Calculated properties

4H-SiC in P63mc, P on Si's site next to interstitial C, 4H polytype, charge 0, spin 1/2, on the hexagonal site of Si, about Cs symmetry, nucleus: C with 4 Si at 1.85 to 1.89 Å, 3.76 Å from the atom with the most spin, mean of 2 alike
functional: r2SCAN on HSE06 geometries
remark: in a test radical the isotropic part was over 25% off the all-electron value
isotropic ¹³C hyperfine coupling constant: 23.7 MHz
axial component b of the carbon-13 hyperfine tensor (A∥ = a + 2b): 2.24 MHz

C in #227, aluminum on a lattice site, charge 0, spin 1/2, about C3v symmetry, nucleus: C with 4 C at 1.53 to 1.55 Å, 2.34 Å from the atom with the most spin, mean of 3 alike
functional: DD-PBE0 on HSE06 geometries
isotropic ¹³C hyperfine coupling constant: 17.5 MHz
axial component b of the carbon-13 hyperfine tensor (A∥ = a + 2b): 5.93 MHz
site spin magnetisation (Voronoi-cell integration): 0.041 electrons